{"compound": "Ag at the (11-21)[1-100] symmetric tilt grain boundary of hcp Ru", "system": "X_Ru substitutional at the GB, distance to GB plane 3.2 Å, one X atom per 0.84 nm²", "method": "r2SCAN meta-GGA", "remark": "this method missed its lab check", "segregation energy from a substitutional site in bulk Ru (negative if bound) [eV]": -0.11}